DFT results

gaseous Cr(CO)4(NCMe)⁻ (doublet, rearranged, anion of: (acetonitrile)tetracarbonylchromium) was studied in ωB97X-D3(BJ), where its closest Cr-C distance equals 1.843 Å and its R_Cr–N equals 2.104 Å.